DFT results

crystal	space group	theory	remark	result	experiment
Lu3H3Te2Se	P3m1	HSE	-	computed least direct gap 2.44 eV	-
chalcopyrite ZnSnP2	I-42d	r2SCANh	-	computed least direct gap 1.80 eV; density 4.54 g/cm³; energy above competing phases -27 meV/atom	band gap 1.66 eV (chalcopyrite, at Γ), density 4.53 g/cm³ (chalcopyrite, from lattice constants)
KLuP$_2$S$_6$	No. 4	HSE	-	computed least direct gap 3.76 eV	-
K$_2$Al$_2$As$_2$O$_7$	No. 8	HSE	-	computed least direct gap 4.99 eV	-
MnTeO$_4$	No. 82	r2SCAN+U	-	computed least direct gap 1.94 eV	-
strontium thorium fluoride (SrThF$_6$)	No. 65	HSE	-	computed least direct gap 8.92 eV	-
bismuth(III) telluride	No. 164	HSE	-	computed least direct gap 1.03 eV	Bi2Te3 (R-3m): smallest direct gap 0.18 eV
barium tin sulfide (BaSnS$_2$)	No. 14	HSE	-	computed least direct gap 2.56 eV	band gap 2.4 eV (monoclinic)
LaAcMo2N6	R3	HSE	-	computed least direct gap 2.21 eV	-
Li3MnPS	I212121	HSE	-	computed least direct gap 2.43 eV	-
strontium tantalum fluoride (SrTaF$_7$)	No. 11	HSE	-	computed least direct gap 7.98 eV	-
Cu2O3	P21/m	HSE	-	computed least direct gap 1.41 eV	-
Tm$_6$O$_7$Se$_2$	No. 164	HSE	4f levels left out	computed least direct gap 3.17 eV	-
Cs2BeCo2Se4	P42/nnm	r²SCAN	-	computed least direct gap 1.32 eV	-
barium neodymium ruthenium oxide (Ba$_2$NdRuO$_6$)	No. 12	r²SCAN	4f levels left out	computed least direct gap 1.22 eV	-
magnesium aluminum tantalum oxide (Mg$_2$AlTaO$_6$)	No. 146	HSE	-	computed least direct gap 6.26 eV	-